* GaN (P63mc), wurtzite structure, in shear on (10-10) along [0001], other stresses relaxed: DFT (r2SCAN) (remark: not checked against measurements; approximate; only a few wavevectors were tested) true stress at the first instability (an elastic one) 27.1 GPa, engineering shear strain at the first instability 32.5 %
* cubic cobalt disilicide (Fm-3m, #225), fluorite-type structure, under a constant hydrostatic pressure of 4 GPa, in shear on (001) along [110], other stresses relaxed, stress and strain counted from the hydrostatic state: DFT (r2SCAN) (remark: not checked against measurements; approximate; only a few wavevectors were tested) true stress at the first instability (by a soft phonon) 10.0 GPa, engineering shear strain at the first instability 10.8 %
* Ta (Im-3m), in uniaxial strain normal to (110), lateral lattice held: DFT (r2SCAN) (remark: not checked against measurements; approximate; only a few wavevectors were tested) true stress at the first instability (by a soft phonon) 18.9 GPa, engineering tensile strain at the first instability 8.1 %
* cubic titanium mononitride (Fm-3m, #225), under a constant hydrostatic pressure of 8 GPa, in tension along [111], other stresses relaxed, stress and strain counted from the hydrostatic state: DFT (r2SCAN) (remark: not checked against measurements; approximate; only a few wavevectors were tested) true stress at the first instability (by a soft phonon) 73.6 GPa, engineering tensile strain at the first instability 17.5 %